Calculated properties

* triclinic C4H8N10O8 (space group P-1, no. 2): DFT-r2SCAN (remark: doubtful) hole mass (harmonic mean over directions) 6.772 m_e